First-principles data

## clean Ge(001)-2×1, reaction PH3(g) → PH2* + H* (dissociative adsorption; PH2 goes to the Ge atom and H to the Sn atom) at neighbouring atoms of two dimers in one row (bare Ge and bare Sn), 2.56 nm² cell
r²SCAN+rVV10 results
d(P–Ge) at the TS (bond formed): 2.35 angstrom
d(H–Sn) at the TS (bond formed): 1.92 angstrom
d(P–H) at the TS (bond cleaved): 1.91 angstrom
lower bound on the imaginary frequency of the transition state: 746 cm-1

## H-covered Ge(110), reaction PH3(g) + H* → PH2* + H2(g) (exchange with a surface group; the two bonds swap partners) at a surface Ge atom, 1.36 nm² cell
r²SCAN+rVV10 results
d(P–Ge) at the TS (bond formed): 2.76 angstrom
TS distance between the two H atoms that become bonded: 0.98 angstrom
d(P–H) at the TS (bond cleaved): 1.67 angstrom
d(Ge–H) at the TS (bond cleaved): 1.88 angstrom
lower bound on the imaginary frequency of the transition state: 1137 cm-1